* a-InGaZnO$_4$ (cooling rate 3 K/ps), O atom (bonded to 3 In and 1 Ga; 3.47 Å from the defect) at interstitial H (charge -1; as H on metal; nearest metals In at 1.8 Å, Ga at 1.9 Å, Ga at 2.5 Å, Ga at 2.8 Å and In at 3.8 Å): DFT-r2SCAN (remark: such values missed their lab check; a learned potential made the glass; usually not the lowest form at this charge; includes a lasting rearrangement of the glass) ¹⁷O quadrupole coupling constant (C_Q) -2.51 MHz, asymmetry η$_Q$ of the quadrupole coupling tensor 0.17